First-principles data

With DFT (PBEsol), we obtain for Ti3V2Ge3(11-22) (space group P63/mcm) a surface energy of 2.2 J/m2.

Calculations on Ti6Ge2C(10-11) (space group P-3m1) with r2SCAN meta-GGA yield a surface energy of 1.8 J/m2.

Calculations on the (110) surface of HfCuGe2 (space group P4/nmm) with r2SCAN meta-GGA yield a surface energy of 1.6 J/m2.

Calculations on D03 Fe3Ga(211) (space group Fm-3m) with r2SCAN meta-GGA yield a surface energy of 2.0 J/m2.

Calculations on Mn5Co6Ga(001) (space group Cmmm) with r2SCAN meta-GGA yield a surface energy of 2.1 J/m2.

Calculations on the (201) surface plane of ludwigite-type Ni2GaO2(BO3) with r2SCAN+U yield a surface energy of 1.2 J/m2.

With r2SCAN meta-GGA, we obtain for the (3-1-21) surface of Mn3FeSi4 (space group R3) a surface energy of 1.9 J/m2.

Calculations on Heusler Co2FeGa(111) with r2SCAN meta-GGA yield a surface energy of 2.6 J/m2.

Calculations on chalcopyrite magnesium germanium diarsenide(100) with r2SCAN+rVV10 yield a surface energy of 0.9 J/m2.

Calculations on RaCu2O2(101) (space group I41/amd) with r2SCAN meta-GGA yield a surface energy of 0.8 J/m2.

Calculations on titanium(III) phosphide(10-12) (space group P63/mmc) with r2SCAN meta-GGA yield a surface energy of 1.7 J/m2.

With r2SCAN meta-GGA, we obtain for Hf3NiC(023) (space group Cmcm) (treated as non-magnetic) a surface energy of 2.3 J/m2.

Calculations on YCuAl(10-10) (space group P-62m) with r2SCAN meta-GGA yield a surface energy of 1.5 J/m2.

With r2SCAN meta-GGA, we obtain for alpha-cristobalite gallium(III) phosphate(011) a surface energy of 0.9 J/m2.

Calculations on the (20-21) surface of CaHg3 (space group P63/mmc) with r2SCAN meta-GGA yield a surface energy of 0.5 J/m2.

With r2SCAN+rVV10, we obtain for ordered In0.875Ga0.125P(110) (space group F-43m) a surface energy of 0.8 J/m2.